{"formula": "SiTe2", "sg": "Fdd2", "xc": "DFT-r2SCAN", "net moment [μB/atom]": 0.00}
{"formula": "NaCl-type CeC", "xc": "DFT-r2SCAN", "volume [Å³/atom]": 17.5}
{"formula": "SnGaIn5", "sg": "Pbcm", "xc": "DFT-r2SCAN", "mean ε2 of the transitions between bands from 800 to 2500 nm": 109.6, "mean absorption of a small sphere in water from 700 to 1350 nm [μm² per μm³]": 1.1, "mean absorption of a small sphere in water from 400 to 700 nm [μm² per μm³]": 4.2}
{"formula": "Al3Be17Co4", "sg": "I-42m", "xc": "DFT-r2SCAN", "density [g/cm³]": 3.80, "energy above competing phases [meV/atom]": 5, "cohesive energy [eV/atom]": 4.21, "states at Fermi level [per eV per atom]": 0.17}